Task: estimate the AM05 result for a Te substitutional on Br in a sheet of gold monobromide (25% Te) (remark: doubtful: the cells may differ in a second way, such as a distortion that only some of them made, so their differences needn't come from the stated change).
Answer: net spin magnetic moment per cell 0.094 Bohr magnetons and largest on-site spin moment 0.038 Bohr magnetons

Q: What does PET-OMat-S+D3(BJ) (machine-learned potential) give for SnPtS4 (C2/m)?
A: The lowest zone-centre optic mode frequency (negative when imaginary) is 96.36 cm^-1.

Task: estimate the r2SCAN result for lead dichloride (Fm-3m).
Answer: calculated smallest valence-to-conduction band gap at the same k-point 4.554 eV
In experiments on PbCl2 (orthorhombic, Pnma), the band gap is 4.88 eV (298 K).

Q: What does PW91 give for the (100) facet of AuCu$_{2}$Sn (Ama2) (8.9 Å film) (remark: doubtful: it includes the strain energy of another functional's geometry)?
A: The surface energy is 0.92 J/m^2.